Task: estimate the RPBE result for a 4-atom In cluster on Ag(111) (lowest form found, unreacted with the surface) (remark: the same calculation in r2SCAN+rVV10 missed its lab check; a larger cell may hold a lower, longer shape).
Answer: energy gain per atom on clustering of isolated adatoms (positive if clustering is favorable) 0.18 eV, binding energy of one atom to the rest of the adsorbed cluster, relative to an isolated adatom (positive if bound) 0.31 eV, Eb = (E_slab + n E_atom − E_cluster/slab)/n 1.89 eV and energy required to break up into separate 2- and 2-atom clusters on the surface 0.47 eV

Task: estimate the RPBE result for a 3-atom Sb cluster on bare TiC(100) (lowest form found, unreacted with the surface) (remark: the same calculation in r2SCAN+rVV10 missed its lab check).
Answer: energy gain per atom on clustering of isolated adatoms (positive if clustering is favorable) 0.49 eV, binding energy of one atom to the rest of the adsorbed cluster, relative to an isolated adatom (positive if bound) 0.45 eV and Eb = (E_slab + n E_atom − E_cluster/slab)/n 2.51 eV

Task: estimate the DFT (PBEsol) result for 4-atom Mg nucleus on a Pt(111) substrate (lowest form found, unreacted with the surface) (remark: the same calculation in r2SCAN+rVV10 missed its lab check).
Answer: energy gain per atom on clustering of isolated adatoms (positive if clustering is favorable) -0.23 eV, binding energy of one atom to the rest of the adsorbed cluster, relative to an isolated adatom (positive if bound) -0.41 eV, formation energy per metal atom (reference: bulk metal) -1.32 eV, Eb = (E_slab + n E_atom − E_cluster/slab)/n 3.03 eV and energy required to break up into separate 2- and 2-atom clusters on the surface -0.38 eV

Q: What does r2SCAN+rVV10 give for the Al_2 cluster on α-cristobalite SiO2(101) (2.4 OSiMe3/nm², 2.4 OH/nm²) (lowest form found, unreacted with the surface) (remark: this method missed its lab check; may include a change of the surface itself; an atom lies within the surface; includes the cost of raising sunken adatoms to the surface)?
A: The energy gain per atom on clustering of isolated adatoms (positive if clustering is favorable) is 0.33 eV and the binding energy of one atom to the rest of the adsorbed cluster, relative to an isolated adatom (positive if bound) is 0.66 eV.

Q: What does DFT (PBEsol) give for Nb_2/AlN(10-10) (clean surface) (lowest form found, unreacted with the surface) (remark: the same calculation in r2SCAN+rVV10 missed its lab check)?
A: The energy gain per atom on clustering of isolated adatoms (positive if clustering is favorable) is 0.71 eV, the binding energy of one atom to the rest of the adsorbed cluster, relative to an isolated adatom (positive if bound) is 1.42 eV and the formation energy per metal atom (reference: bulk metal) is 2.61 eV.

Q: What does RPBE give for Ni_5/RuO2(110) (clean surface) (lowest form found, unreacted with the surface) (remark: the same calculation in r2SCAN+rVV10 missed its lab check; the slab's magnetism may be an artefact)?
A: The energy gain per atom on clustering of isolated adatoms (positive if clustering is favorable) is 0.69 eV, the binding energy of one atom to the rest of the adsorbed cluster, relative to an isolated adatom (positive if bound) is 1.24 eV, the formation energy per metal atom (reference: bulk metal) is 0.81 eV and the Eb = (E_slab + n E_atom − E_cluster/slab)/n is 3.32 eV.

Task: estimate the HSE06+D3(BJ)//r2SCAN+rVV10 result for a 6-atom Pd nanocluster on β-Si3N4(10-10) whose surface holds 4.5 NH2 and 4.5 NH per nm² (lowest form found, unreacted with the surface) (remark: the same calculation in r2SCAN+rVV10 missed its lab check; may include a change of the surface itself; an atom lies within the surface).
Answer: energy gain per atom on clustering of isolated adatoms (positive if clustering is favorable) 0.69 eV

Task: estimate the r2SCAN+rVV10 result for Sb_6/GaAs(110) (clean surface) (lowest form found, unreacted with the surface) (remark: this method missed its lab check).
Answer: energy gain per atom on clustering of isolated adatoms (positive if clustering is favorable) 0.96 eV, binding energy of one atom to the rest of the adsorbed cluster, relative to an isolated adatom (positive if bound) 1.54 eV, Eb = (E_slab + n E_atom − E_cluster/slab)/n 2.87 eV, energy required to break up into separate 4- and 2-atom clusters on the surface 1.29 eV and energy required to break up into separate 3- and 3-atom clusters on the surface 2.01 eV

Q: What does RPBE give for a cluster of 2 zinc atoms on the molybdenum (110) surface with half a monolayer of oxygen ordered (2×1) in threefold hollow sites (lowest form found, unreacted with the surface) (remark: the same calculation in r2SCAN+rVV10 missed its lab check)?
A: The energy gain per atom on clustering of isolated adatoms (positive if clustering is favorable) is 0.11 eV, the binding energy of one atom to the rest of the adsorbed cluster, relative to an isolated adatom (positive if bound) is 0.22 eV, the formation energy per metal atom (reference: bulk metal) is 0.28 eV and the Eb = (E_slab + n E_atom − E_cluster/slab)/n is 0.46 eV.

Task: estimate the r2SCAN+rVV10 result for a 3-atom Pt cluster on Si(111), with one CH3 on each top Si atom (lowest form found, unreacted with the surface) (remark: this method missed its lab check; may include a change of the surface itself; includes the cost of undoing the adatoms' reaction with the surface; includes a reaction with the surface; rests on an intact structure that is metastable against reacting with the surface).
Answer: energy gain per atom on clustering of isolated adatoms (positive if clustering is favorable) -0.80 eV

Q: What does rev-vdW-DF2 give for a 4-atom Sn cluster on a free monolayer of MoS2, with one top S in 16 missing (lowest form found, unreacted with the surface) (remark: the same calculation in r2SCAN+rVV10 missed its lab check; each separated part has a vacancy of its own; the flat form isn't level)?
A: The energy gain per atom on clustering of isolated adatoms (positive if clustering is favorable) is -0.42 eV, the binding energy of one atom to the rest of the adsorbed cluster, relative to an isolated adatom (positive if bound) is -0.35 eV and the energy required to break up into separate 2- and 2-atom clusters on the surface is -0.57 eV.

Task: estimate the DFT (PBEsol) result for a 5-atom Bi cluster on hydroxylated monoclinic HfO2(-111), with 2.3 terminal OH and 2.3 bridging OH per nm² (lowest form found, unreacted with the surface) (remark: the same calculation in r2SCAN+rVV10 missed its lab check).
Answer: energy gain per atom on clustering of isolated adatoms (positive if clustering is favorable) 1.66 eV, binding energy of one atom to the rest of the adsorbed cluster, relative to an isolated adatom (positive if bound) 1.17 eV, Eb = (E_slab + n E_atom − E_cluster/slab)/n 2.39 eV and energy required to break up into separate 3- and 2-atom clusters on the surface 1.67 eV